Simulation summary

According to r2SCAN ΔSCF on r2SCAN+rVV10 geometries, a C atom (in C12H9Co2O6; bonded to O and Co, and to O and Ru of the surface) of reacted dicobalt hexacarbonyl tert-butylacetylene (split into C12H9Co2O6 (on O and Ru) and H (on Ru)) on O-precovered Ru(0001) (0.25 ML, hcp sites, 2×2) (areal coverage of 0.57 per square nanometer) (remark: its lab check passed, but had no case like this; other products may be lower) has a C 1s core-level binding energy relative to E_F (calibrated against one experimental peak) of 286.41 eV. According to HSE06 on r2SCAN geometries, an In atom (with a share of the trapped electrons; neighbours O at 2.12, 2.19, 2.24 and 2.45 Å; nearest metal Zn at 2.67 Å; 4.18 Å from the defect) at interstitial H (charge -1; as a hydroxyl; nearest metals Ga at 2.3 Å, In at 2.8 Å, In at 2.8 Å, In at 2.9 Å and Ga at 2.9 Å) in amorphous In-Ga-Zn oxide (In:Ga:Zn = 2:3:1) (remark: such values missed their lab check, which had only other elements; a learned potential made the glass; metals trap two of the electrons, and in HSE06 such forms are almost never as stable as charge +1; includes a lasting rearrangement of the glass; the sign means little, as η is near 1) has a quadrupole coupling constant C_Q of ¹¹⁵In of -286 MHz and a η_Q of 1. At the DFT-PBEsol level, the band of the twist of CH2 bonded to C and N (mixed with the umbrella of CH3 bonded to C; the higher in wavenumber of 2 such; one mode per cell) at the reacting site after the step O-H* + SiMe3(NEt2) → O-SiMe2(NEt2)* + CH4 on a-SiO2 terminated by OH at an areal density of 4.1 nm⁻² (1.5 nm² surface cell) (remark: not checked against measurements; one small patch, and a learned potential made the glass; the product may have lower forms; rough, from few k-points) shows an IR band intensity per simulation cell (sum over both field directions parallel to the surface) of 0.1 km/mol. At the BEEF-vdW on rev-vdW-DF2 geometries level, an ordered monolayer of the phosphonic acid C2H7O3P (R-PO(OH)2 → RPO3H* + ½ H2, R = ethyl) on bare Ag(111) (3.97 molecules per nm², 2 per cell) (remark: this kind of calculation missed its lab check; such changes were mostly too negative) shows a change in work function after coating (Δφ) of -0.43 eV. According to r2SCAN molecular dynamics, the recoil ejection of Br from the surface of initially bare Si(100), with buckled dimers (p(2×2)), then modified (added Br: 5.1 per nm²) (kick along the outward normal to the Br atom, which has 1 Br-Si bond to the surface and is outermost, 1.18 nm² cell at 0 K) (remark: this method missed its lab check on differences between elements' cohesive energies) has a minimum recoil kinetic energy needed to escape the surface of 4.78 eV and a ratio of threshold recoil energy to frozen-atom removal energy of 1.34. According to r2SCAN+rVV10, hafnium disulfide [P-3m1] (1T, (0001)[-1100] shear, other stresses relaxed) (remark: the indices depend on the axes' setting, which may be turned 180° about c from the usual one) has a lowest vibrational frequency of a small supercell strained 10.5% in shear (rigid translations removed, imaginary shown as negative) of 1.34 THz. At the r2SCAN-D4//ωB97X-D3(BJ) level, the product complex of the gas-phase protolysis Cu(iPr-amd) + H2O2 → Cu(OOH) + HiPr-amd (singlet; HiPr-amd: N,N'-diisopropylacetamidine, iPr-amd: N,N'-diisopropylacetamidinate) (remark: not checked against measurements) shows an enthalpy relative to the separated reactants at 298 K of -191.8 kJ/mol. At the DFT-r2SCAN level, an O atom (bonded to 1 Ga and 2 Zn; 1.68 Å from the defect) at an O vacancy holding two H (charge +2; as one H on metal and a hydroxyl; the missing O was bonded to 2 Ga and 2 Zn; nearest metals Zn at 1.5 Å, Ga at 1.9 Å, Zn at 2.2 Å, Ga at 2.3 Å and Ga at 3.3 Å) in non-crystalline In–Ga–Zn oxide with [In]:[Ga]:[Zn] = 1:3:2 (remark: not checked against measurements; a learned potential made the glass; without the cell's charged background, about 0.2 eV higher per unit of positive charge; with the core hole its sign may differ) shows an O 1s BE shift (initial state only) vs. mean O BE of the defect-free film of 0.10 eV and an initial-state O 1s core-level binding energy shift relative to the same atom in the defect-free structure of -0.19 eV. According to r2SCAN+rVV10, an N atom (in a molecule with no bond to the surface; bonded to 2 C and Hf; one of 4 alike) of intact adsorbed Hf(NEt2)4 on hydroxylated α-Al2O3(0001) (15.3 bridging OH/nm²) (areal coverage of 0.73 per square nanometer) has a N-C bond length (min) of 1.46 Å, a distance from N to its farthest bonded C neighbor of 1.47 Å, a d_N-Hf of 2.07 Å and a height z (z = 0 at the top heavy atom of the adsorbate-free surface) of 3.3 Å. According to rev-vdW-DF2, the Nb_W+C_Se complex, two substituents on neighbouring sites, in isolated free-standing monolayer 2H-WSe2 (remark: not checked against measurements) has a formation energy when neutral (from bcc Nb, graphite, bcc W and solid Se) of 2.21 eV. According to DFT-HSE06, a complex of an aluminum-on-indium substitution and a molybdenum-on-indium substitution in bixbyite indium oxide [Ia-3] (charge +2, spin 1/2, on the In site with 6 O at a mean 2.18 Å and the In site with 6 O at a mean 2.19 Å, about C1 symmetry, nucleus: Al with 5 O at 1.83 to 1.97 Å, part of the defect, 3.53 Å from the atom with the most spin) (remark: rough, as it's sensitive to the k-mesh; the isotropic part lacks core polarization) has an a_iso(²⁷Al) of 3.88 MHz and a ²⁷Al anisotropic hyperfine constant b (A∥ = a + 2b) of 0.56 MHz. At the r2SCAN+rVV10 on rescaled r2SCAN geometries level, I trapped at a vacancy in Pt [Fm-3m] (I next to 12 Pt) (remark: not checked against measurements; run without spin, though r2SCAN would give the crystal moments; the small cell strains the interstitial, raising its energy) shows a binding energy E_b between the vacancy and the I interstitial (zero-point vibrations omitted, positive if binding is favourable) of 5.86 eV and a trapping energy of interstitial iodine at the vacancy (positive if trapping is favourable, including r2SCAN zero-point energy) of 5.89 eV. According to LDA on PBEsol geometries, amorphous Al3V (melt-quenched, begun with parallel moments) (remark: a learned potential made the glass) has a mean local moment magnitude of 0.00 μB and a peak magnitude of the atomic magnetic moments of 0.02 μB. At the transition-state theory with Eckart tunneling on ωB97M-V//ωB97X-D3(BJ) level, the gas-phase protolysis Rh(EtCp)(cod) + N2H4 → Rh(NH2NH)(cod) + EtCpH (EtCpH: 1-ethylcyclopentadiene, cod: 1,5-cyclooctadiene) (remark: this method missed its lab check on rates) shows a common logarithm of the limiting high-pressure reaction probability per collision at 100 °C of -24.8, a common logarithm of the limiting high-pressure reaction probability per collision at 200 °C of -20.7, a common logarithm of the limiting high-pressure reaction probability per collision at 300 °C of -18.1 and a common logarithm of the limiting high-pressure reaction probability per collision at 400 °C of -16.2. At the DD-PBE0 on r2SCAN geometries level, an Rh atom inserted into amorphous MgAl2O4 (in charge state +1, mean value across supercells) (remark: not checked against measurements; a learned potential made the glass; a lower path may be missing) shows a barrier to diffuse 10 Å from its lowest-energy site of 2.16 eV. At the DFT-r2SCAN level, V_O + N near the interface of amorphous Al2O3 on beta-Ga2O3(-201) (depth in a-Al2O3 = 0.7 Å, relative to interface 2) (remark: one site in one model; not checked against measurements) shows a binding energy E_b referenced to an isolated N atom, positive for a bound state, with the defect charge unchanged at +1 of 3.41 eV, a binding energy E_b referenced to an isolated N atom, positive for a bound state, with the defect charge unchanged at 0 of 5.36 eV and a binding energy (positive if bound) relative to a free N atom (Fermi level at the CBM of β-Ga2O3) of 6.81 eV. At the DD-PBE0 on HSE06 geometries level, a complex of a boron-on-carbon substitution and a germanium-on-silicon substitution in 4H-silicon carbide (4H polytype, charge 0, spin 1/2, on the hexagonal site of Si and the quasi-cubic site of C, about C1 symmetry, nucleus: Si with 3 C at 1.89 to 1.90 Å and 1 B at 1.91 Å, 1.91 Å from the atom with the most spin, mean of 2 alike) shows a ∫(ρ↑ − ρ↓) dV over the atom's Voronoi cell of 0.003 electrons. According to HISS, a-In-Ga-Mg-O (In:Ga:Mg = 1:1:1) containing an H_i defect (remark: a learned potential made the glass; not checked against measurements; leaves out levels buried in the valence band; some of its traps are shallow in r2SCAN, and may ionise in a larger cell) has a spread (standard deviation) across sites of the occupied Kohn–Sham defect state for a hydroxyl next to two trapped electrons, charge state -1 of 0.55 eV. According to DFT-r2SCAN, a Zn atom (bonded to 4 O; 3.00 Å from the defect) at an O vacancy holding one H (charge -1; as H on metal; the missing O was bonded to 1 In, 1 Ga and 2 Zn; nearest metals Ga at 1.7 Å, Zn at 1.9 Å, In at 2.1 Å, Zn at 2.2 Å and Zn at 3.4 Å) in amorphous InGaZnO4 generated with a cooling rate of 270 K/ps (remark: such values missed their lab check; a learned potential made the glass; metals trap two of the electrons, and in HSE06 such forms are almost never as stable as charge +1) has a C_Q (e²qQ/h) of ⁶⁷Zn of 24.8 MHz and a η_Q of 0.78. According to r2SCAN+rVV10, La-doped 180° (010) domain wall (La on the Hf site) in the polar orthorhombic Pca2_1 phase of HfO2 (tetragonal pattern conserved, polar layers in registry, ε_biax = +1% perpendicular to the polar axis, q = -1, defect at (0, 0, 0) in fractional coordinates of the non-polar parent cell, 53 Å² of wall per defect) has a min. La bond length (most stable DW site) of 2.24 Å, a Bader charge of La at its most stable site at the domain wall of 2.15 e, a minimum La bond length in the lower-energy domain of 2.24 Å and a net atomic charge of La from Bader analysis, preferred domain of 2.14 e. At the RPBE//rev-vdW-DF2 level, breakdown of CHNC already adsorbed on Co/Si-terminated CoSi2(110) into CH* and CN* shows an activation energy (E_a) relative to the adsorbed reactant state of 1.08 eV. According to PBE0-D3(BJ)/SMD//B3LYP-D4, Sc–N bond cleavage in Sc(OH)2(H2O)-NHSc(OH)2(H2O) (a cluster model of ScN) by F⁻ in aqueous solution (microsolvated by 3 extra waters, 1 mol/L etchant, metal binds the entering ligand first) (remark: this method missed its lab check; includes the metal's uptake of water; the metal may hold too few waters; forms with a further bridge, which can be much lower, were left out) has a Gibbs energy change ΔG for forming the prereaction complex from the separated reactants at 25 °C of -32.0 kJ/mol, a ΔG‡(TS1) vs. separated reactants (Sc–F formation, 25 °C) of 5.0 kJ/mol and a free energy of the product complex with respect to the isolated reactants at 25 °C of -118.3 kJ/mol. According to HSE06 on r2SCAN geometries, a Zn atom (neighbours O at 1.94, 1.96, 2.06 and 2.10 Å; nearest metal Zn at 2.93 Å; 3.77 Å from the defect) at interstitial H (charge +1; as a hydroxyl; nearest metals Zn at 2.4 Å, In at 2.5 Å, Zn at 2.5 Å, In at 2.9 Å and Zn at 3.1 Å) in a-In-Zn-O (cation ratio In:Zn = 2:1) (remark: such values missed their lab check; a learned potential made the glass) has a C_Q (e²qQ/h) of ⁶⁷Zn of 33.6 MHz and a η_Q of 0.56. According to DD-RSH-CAM, Re on W's site in WO3 [P21/c] (remark: spin-orbit coupling matters here, and is left out; not converged with the cell's size; less sure for a partly filled d or f shell; a lower state may be missing) has a donor level (0/1+) above E_v of 2.88 eV, a donor level (0/1+) below E_c of 0.98 eV, an acceptor level (1-/0) above E_v of 3.15 eV and an acceptor level (1-/0) below E_c of 0.71 eV.